{"formula": "(11-20) Pt₂Al₃ surface", "sg": "P-3m1, #164", "case": "6.3 Å thick", "xc": "r2SCAN meta-GGA", "surface energy γ [J/m^2]": 1.56}
{"formula": "(10-11) Zr₆Fe₇ surface", "sg": "R-3m, #166", "case": "4.2 Å thick", "xc": "r2SCAN meta-GGA", "remark": "doubtful: it includes the strain energy of another functional's geometry", "surface energy γ [J/m^2]": 2.14}
{"formula": "RbScO2", "sg": "I-42d", "case": "(110) surface, 10.5 Å film", "xc": "HISS", "remark": "doubtful: it includes the strain energy of another functional's geometry", "surface energy γ [J/m^2]": 1.05}
{"formula": "(010) wolframite-type ScNbO₄ surface", "sg": "P2/c, #13", "case": "17.0 Å thick", "xc": "HSE06 hybrid DFT", "remark": "doubtful: the cells may differ in a second way, such as a distortion that only some of them made, so their differences needn't come from the stated change", "surface energy γ [J/m^2]": 0.85}
{"formula": "CaLaPdAu", "sg": "F-43m", "case": "(110) surface, 12.7 Å film", "xc": "rMS-RPBEl", "remark": "doubtful: it includes the strain energy of another functional's geometry", "surface energy γ [J/m^2]": 0.71}
{"formula": "ScAg3Zn2", "sg": "P63/mmc", "case": "(10-10) surface, 3.9 Å film", "xc": "r2SCAN+D3(BJ)-ATM", "surface energy γ [J/m^2]": 1.33}
{"formula": "(100) Ca₂MgRh₂ surface", "sg": "P4/mbm, #127", "case": "10.4 Å thick", "xc": "r2SCAN meta-GGA", "surface energy γ [J/m^2]": 1.14}
{"formula": "BaFe2Si2", "sg": "I4/mmm", "case": "(101) surface, 3.8 Å film", "xc": "DFT (PBEsol)", "surface energy γ [J/m^2]": 1.55}
{"formula": "NiGe2", "sg": "Fm-3m", "case": "(110) surface, 10.0 Å film", "xc": "GAM", "remark": "doubtful: it includes the strain energy of another functional's geometry", "surface energy γ [J/m^2]": 0.65}
{"formula": "(100) SrAu₂SiSe₄ surface", "sg": "I222, #23", "case": "9.8 Å thick", "xc": "PBEsol+D3", "remark": "doubtful: it includes the strain energy of another functional's geometry", "surface energy γ [J/m^2]": 0.82}
{"formula": "Sc3Rh2", "sg": "P-3m1", "case": "(0001) surface, 11.0 Å film", "xc": "PET-OMat-S (machine-learned potential)", "surface energy γ [J/m^2]": 0.87}
{"formula": "(100) Au₆Ag₂Zn₃ surface", "sg": "C2/m, #12", "case": "9.2 Å thick", "xc": "HSE03", "remark": "doubtful: it includes the strain energy of another functional's geometry", "surface energy γ [J/m^2]": 0.98}
{"formula": "ZrIrPdAl", "sg": "F-43m", "case": "(110) surface, 9.0 Å film", "xc": "HSE06 hybrid DFT", "remark": "doubtful: it includes the strain energy of another functional's geometry", "surface energy γ [J/m^2]": 1.58}
{"formula": "SrNiAgGe", "sg": "P4/nmm", "case": "(100) surface, 4.0 Å film", "xc": "vdW-DF3-opt2", "remark": "doubtful: it includes the strain energy of another functional's geometry", "surface energy γ [J/m^2]": 0.96}
{"formula": "(100) YCo₂Ge₂ surface", "sg": "I4/mmm, #139", "case": "7.8 Å thick", "xc": "vdW-DF3-opt1", "remark": "doubtful: it includes the strain energy of another functional's geometry", "surface energy γ [J/m^2]": 2.03}
{"formula": "(11-20) KAsF₆ surface", "sg": "R-3m, #166", "case": "11.2 Å thick", "xc": "DFT (PBEsol)", "surface energy γ [J/m^2]": 0.07}
{"formula": "(110) Hf₃Cu surface", "sg": "P4/mmm, #123", "case": "11.0 Å thick", "xc": "MS-PBEl", "remark": "doubtful: it includes the strain energy of another functional's geometry", "surface energy γ [J/m^2]": 1.84}
{"formula": "IrCo2NiGa4", "sg": "R-3m", "case": "(11-20) surface, 4.1 Å film", "xc": "HISS", "remark": "doubtful: it includes the strain energy of another functional's geometry", "surface energy γ [J/m^2]": 1.32}
{"formula": "(100) InAl₅As₆ surface", "sg": "C2, #5", "case": "12.2 Å thick", "xc": "r2SCAN meta-GGA", "surface energy γ [J/m^2]": 0.84}
{"formula": "(100) Pd₈SbSe₂ surface", "sg": "C2/m, #12", "case": "20.9 Å thick", "xc": "DFT (PBEsol)", "surface energy γ [J/m^2]": 0.73}
{"formula": "(11-20) Mg₂Pb₂SnS₅ surface", "sg": "R3m, #160", "case": "5.9 Å thick", "xc": "r2SCAN+rVV10+SOC", "remark": "doubtful: it includes the strain energy of another functional's geometry", "surface energy γ [J/m^2]": 0.67}
{"formula": "Cs2TlRuF6", "sg": "Fm-3m", "case": "(110) surface, 9.8 Å film", "xc": "DFT (PBEsol)", "surface energy γ [J/m^2]": 0.23}
{"formula": "(010) AuAlS₂ surface", "sg": "P2/c, #13", "case": "14.1 Å thick", "xc": "DFT-LDA", "remark": "doubtful: it includes the strain energy of another functional's geometry", "surface energy γ [J/m^2]": 0.76}
{"formula": "(010) V₃Mo surface", "sg": "Immm, #71", "case": "12.8 Å thick", "xc": "DFT (PBEsol)", "surface energy γ [J/m^2]": 2.84}